Calculated properties

At the DFT (r2SCAN) level, C migration by the interstitial mechanism in cubic BAs (F-43m) (path: the lowest for long-range travel, charge -2) (remark: an unconfirmed saddle; not checked against measurements) shows a lowest principal value of the elastic dipole difference, saddle point minus orientation-averaged ground state (positive = expansive) of -11.0 eV, a middle principal value of the elastic dipole difference between the transition state and the orientational average of the ground state, positive for expansion of 0.0 eV and a largest principal value of the saddle-point elastic dipole tensor relative to the orientationally averaged ground-state dipole tensor (positive for lattice expansion) of 10.4 eV.
At the r2SCAN + T-matrix level, Ti on Al's site in wurtzite AlN (P63mc) (neutral, 1 unpaired electron) (remark: not checked against measurements; leaves out scattering by the defect's spin or reorientation) shows a frequency of the lowest phonon-scattering resonance, sharp or broad, determined from scattering phase shifts of 4.4 THz.
At the HISS level, the (C_{O}–Li_{i}) defect complex in alpha-quartz O2Si (P3_221, No. 154) (μ_tot(q = +2) = 1 μB, μ_tot(q = +1) = 2 μB, q = +1 in a metastable atomic configuration) (remark: one charge is never the lowest (negative U); the pair isn't bound at some charges; one vibration describes it poorly; from an extrapolated curve; such values missed their lab check) shows an electron–phonon coupling strength (Huang–Rhys factor) in charge state +1, from the geometry of charge state +2 of 170.
According to r2SCAN with a full core hole, an O atom (neighbours Ga at 1.77 Å (which has 3 O), Zn at 1.98 Å (4 O), Zn at 2.04 Å (4 O); 3.35 Å from the defect) at an O vacancy (charge +2; the missing O was bonded to 1 Ga and 2 Zn; nearest metals Zn at 1.7 Å, Ga at 2.6 Å, Zn at 3.1 Å, Zn at 3.2 Å and Ga at 3.3 Å) in amorphous Ga-Zn mixed oxide with a molar Ga-to-Zn ratio of 1:2 (remark: such values missed their lab check; a learned potential made the glass) has an O K-edge absorption onset shift relative to the same atom without the defect of -1.30 eV and a defect-induced shift of the same atom's O K-edge absorption centroid of -0.30 eV.
At the r2SCAN + T-matrix and Boltzmann transport level, Nb on Si's site in 4H-SiC (P63mc) (4H polytype, quasi-cubic (k) Si site, neutral, 1 unpaired electron, averaged over directions) (remark: this method missed its lab check; leaves out scattering by the defect's spin or reorientation; rough, as it's largely extrapolated to long waves; rough, as its electronic state depends on the k-points; the force constants are rough) shows a lattice thermal conductivity κL (300 K, 1e21 defects/cm³) of 54.6 W m⁻¹ K⁻¹.
According to transition-state theory on r2SCAN+rVV10, the reaction H2O → OH* + H* (dissociative adsorption) on Cu(110) surface, no adsorbates or surface termination groups (slab model with a 1.08 nm² lateral cell) (remark: this method missed its lab check on barriers) has a log10 of the surface reaction rate constant in s⁻¹, starting from the adsorbed state, at 300 °C of 7.4 and a log10 of the surface reaction rate constant in s⁻¹, starting from the adsorbed state, at 400 °C of 8.1.
At the HISS level, interstitial O near the a-SiO2/a-InGaZnO4 interface (InGaZnO4 (amorphous), 4.7 Å in from interface 1, first coordination shell 1 In + 1 O + 1 Zn at defect charge +2 vs. 1 Ga + 1 In + 1 Zn at -2) (remark: one site in one model; not converged with the cell's size; its depth differs with its charge; the same calculation in HSE06 missed its lab check) shows an Et − Ev (+2/+1), a-InGaZnO4 of 1.70 eV and an Et − Ev (+1/0), a-InGaZnO4 of 1.65 eV.
At the hybrid DFT (HSE06) level, the (Al_{Zr}–Ta_{Hf}) defect complex in HfO4Zr (Pc, No. 7) (polar orthorhombic phase, Hf and Zr in alternate (001) planes, charge -1, spin 1/2, about C1 symmetry, nucleus: O with 2 Zr at 2.03 to 2.17 Å and 1 Hf at 2.11 Å, 3.58 Å from the atom with the most spin) shows a PAW-sphere p spin population of the atom of 0.004 electrons.
At the PBEsol on HSE06 geometries level, the (Sc_{Mg}–V_{Mg}) defect complex in MgO (charge +1, spin 1, about C2v symmetry, nucleus: O with 6 Mg at 2.07 to 2.13 Å, 2.95 Å from the atom with the most spin, mean of 2 alike) (remark: HSE06, which gave the structure, may spread the hole too far) shows a ¹⁷O hyperfine coupling (Axx + Ayy + Azz)/3 of -0.67 MHz, an anisotropic ¹⁷O hyperfine coupling constant b (A∥ = a + 2b) of -3.35 MHz, a nuclear quadrupole coupling constant of ¹⁷O of -0.78 MHz and a site spin magnetisation (Voronoi-cell integration) of 0.043 electrons.
At the r2SCAN+rVV10//rev-vdW-DF2 level, CH3CH(CH3)OH/Mo(110) with 2.3 EtCp nm⁻² preadsorbed (slab area 1.75 × 10⁻¹⁴ cm² per cell) (remark: the same calculation in rev-vdW-DF2 missed its lab check on clean surfaces; the clean surface's cell may differ in width) shows a ΔΔE_ads vs. clean surface (positive = weaker binding) of 0.42 eV.
At the DFT (r2SCAN) level, an O atom (neighbours Ga at 1.89 Å (which has 3 O), Ga at 1.98 Å (5 O), Zn at 2.04 Å (4 O), Zn at 2.24 Å (5 O); 3.48 Å from the defect) at an O vacancy holding one H (charge 0; as H on metal; the missing O was bonded to 2 In, 1 Ga and 1 Zn; nearest metals In at 2.0 Å, Zn at 2.2 Å, Ga at 2.4 Å, In at 2.9 Å and Ga at 3.5 Å) in a-InGaZnO (In:Ga:Zn = 2:3:1) (remark: not checked against measurements; a learned potential made the glass; it may ionize in a larger cell; this form is never the stable one in HSE06) shows an isotropic hyperfine interaction constant of the ¹⁷O nucleus of -65.0 MHz, a principal ¹⁷O HFCC (smallest in magnitude) of -45.0 MHz, an intermediate-magnitude principal value of the ¹⁷O hyperfine tensor of -46.0 MHz and a principal value of A(¹⁷O) with the largest magnitude of -105 MHz.
According to DFT (r2SCAN), an O atom (bonded to 1 In and 3 Zn; 3.98 Å from the defect) at interstitial H (charge -1; as H on metal; nearest metals Zn at 1.7 Å, Zn at 1.8 Å, In at 2.9 Å, Zn at 3.0 Å and Zn at 3.2 Å) in amorphous In-Zn oxide (In:Zn = 1:2) (remark: such values missed their lab check; a learned potential made the glass; usually not the lowest form at this charge; the sign means little, as η is near 1) has a ¹⁷O quadrupolar coupling constant C_Q of 1.32 MHz and an asymmetry parameter of the nuclear quadrupole interaction of 0.99.
According to DFT (r2SCAN), Be diffusing by the vacancy mechanism in Al3Nb (I4/mmm, No. 139) (replacing aluminum, with an aluminum-site vacancy as its partner) has a Be magnetic moment at the saddle point of 0 μB, a relaxation volume at the saddle point of -3.7 Å3, a d_min(Be-Al) at the TS of 2.32 Å and a d_min(Be-Nb) at the TS of 2.57 Å.
At the r2SCAN-D4/SMD//B3LYP-D4 level, B-O bond cleavage in B(OH)F-OSi(OH)3 (a borosilicate glass cluster model) by H3PO4 with H3O⁺ in aqueous solution (microsolvated by 3 additional H2O, c(preassociated etchant) = 1 mol/L, associative path) (remark: this method missed its lab check; the change with temperature is unreliable) shows a log10 of the pseudo-first-order Eyring rate constant per bond in s⁻¹ at 80 °C and 1 mol/L preassociated etchant of 3.7 and a log10 of the pseudo-first-order Eyring rate constant per bond in s⁻¹ at 160 °C and 1 mol/L preassociated etchant of 3.5.
At the binary-encounter-Bethe (BEB) theory on G0W0 levels//ωB97X-D3(BJ) level, gaseous Te(SiH3) (name: (silyl)tellurium) (remark: not checked against measurements) shows a total ionization cross section at an incident electron energy of 10 eV of 0.485 Å², a total ionization cross section at an incident electron energy of 12 eV of 1.54 Å², a total ionization cross section at an incident electron energy of 15 eV of 3.43 Å², a total ionization cross section at an incident electron energy of 20 eV of 6.10 Å², a total ionization cross section at an incident electron energy of 30 eV of 9.21 Å² and a total ionization cross section at an incident electron energy of 50 eV of 10.6 Å².
According to detailed balance with unit sticking on r2SCAN+rVV10//rev-vdW-DF2, the BH2N(C(CH3)(NCH(CH3)2))(CH(CH3)2) surface species on Co(0001) (remark: the same calculation in rev-vdW-DF2 missed its lab check on binding energies; a lower, chelated state may have been missed) has a log10 of the rate constant for desorption in s⁻¹ at 400 °C of 0.3.